Hf2TiN2 in C2/m, (001) surface, 22.5 Å film by MS1 (remark: doubtful: it includes the strain energy of another functional's geometry) → γ_surf 2.40 J/m²
BiAsSe in Pnma by r2SCAN → atomic volume 27.5 Å^3/atom
C2Sn5Pb in Pmm2 by r2SCAN → theoretical electronic band gap 0.00 eV
Ta3Mo3CN5 in P2 by PET-OMAD-S (machine-learned potential) → bulk modulus K 331 GPa
Ti3NbRu4 in P4/mmm by r2SCAN → ΔHf -0.70 eV per atom
ScVAs2O8 in C2/m by GW (G0W0@r²SCAN) → theoretical electronic band gap 2.81 eV
stannous selenide in P2_1/m, 2D sheet, 1-layer by HSE06 (remark: doubtful: it includes the strain energy of another functional's geometry) → ΔHf -0.37 eV per atom
LaHBr2 in P6_3/mmc, 2D sheet, N = 3 layers by r²SCAN+D3(BJ) → theoretical smallest valence-to-conduction band gap at the same k-point 4.300 eV
Pb8S5Se3 in Pm, Cl substituting for S (site 2 of 5), 1 in 10 by LDA → energy of substitution -0.25 eV
Pb2STe in C2/m, (001) surface, 7.2 Å film by LDA → EA 4.21 eV
Mn9SiGe2 in P-3m1 by HSE06 (remark: doubtful: the cell isn't fully relaxed) → magnetization M 3.21 μ_B/atom
(1 1 0) Hf2NiC surface in Cmcm, 13.1 Å slab by r2SCAN → density of states N(E) averaged over approximately EF ± 0.2 eV 0.578 states/eV per atom
(0 1 0) AgCdInS3 surface in Cm, 6.1 Å slab by LDA → IP 5.89 eV
RhTeCl in C2/m, sheet, 3 layers by r²SCAN+rVV10 → effective mass of electrons 0.62 m₀
SrAg2SeTe in P3m1 by r2SCAN → effective mass of electrons 0.14 m₀
RbScCr2O8 in C2/m, S substituting for O (site 1 of 3), 1 in 24 by PBEsol → energy of substitution 2.87 eV